- gaseous Pt(C8H8NO)2 (C8H8NO has SMILES CC([O-])=Cc1ccccn1), from the crystal with space group P21/c, 2 formula units per primitive cell, hypothetical packing copied from the Pd analogue: r²SCAN on an unrelaxed geometry taken from a crystal energy of the S = 1 state relative to the S = 0 state 228 kJ/mol